## NiCN2 (space group Cmcm), As substituting for N, 1 in 16
DFT-PBEsol results
calculated highest occupied to lowest unoccupied eigenvalue gap: 0.000 eV

## InTe (space group I4/mcm), Sr_In (4-fold site), 1 in every 16 substituted
TASK results
calculated highest occupied to lowest unoccupied eigenvalue gap: 0.000 eV

## CaRhF6 (space group R-3)
M08-HX results
calculated highest occupied to lowest unoccupied eigenvalue gap: 6.427 eV
maximum local spin moment: 0.878 μB

## CuGe2As3 (space group Cc)
DFT-HSE06 results
calculated highest occupied to lowest unoccupied eigenvalue gap: 0.186 eV

## ordered W0.25Mo0.75S2 (space group P-6m2), neutral V_Mo (site 2 of 2), 48-atom host supercell
r2SCAN+rVV10 results
calculated highest occupied to lowest unoccupied eigenvalue gap: 0.000 eV

## Ga7P3As4 (space group R3m), neutral V_As (site 2 of 4), 42-atom host supercell
DFT (LDA) results
calculated highest occupied to lowest unoccupied eigenvalue gap: 0.000 eV

## thortveitite-type In2Si2O7, Pd_In, 1 in every 6 substituted
DFT-HSE06 results
calculated highest occupied to lowest unoccupied eigenvalue gap: 2.390 eV
net spin magnetization integrated over the cell: 1 μB
maximum local spin moment: 0.657 μB

## pyrite-type PbO2, In_Pb, 1 in every 8 substituted
DFT-PBEsol results
calculated highest occupied to lowest unoccupied eigenvalue gap: 0.000 eV

## AlSn5Ge8Te14 (space group P1), closely spaced dopants
DFT-HSE06 results
calculated highest occupied to lowest unoccupied eigenvalue gap: 0.000 eV

## nevskite (BiSe) (space group P-3m1), Cd substituting for Bi (site 2 of 3), 1 in 18
mBEEF results
remark: doubtful: the moment doesn't fit the electron count, so bands are partly filled on this k-mesh
calculated highest occupied to lowest unoccupied eigenvalue gap: 0.000 eV

## SrBi2ZrO6 (space group R3), neutral Zr vacancy, 40-atom cell
rev-vdW-DF2 results
calculated highest occupied to lowest unoccupied eigenvalue gap: 1.131 eV

## Ba3Mn2WO9 (space group P-3m1)
r2SCAN+rVV10 results
calculated highest occupied to lowest unoccupied eigenvalue gap: 0.000 eV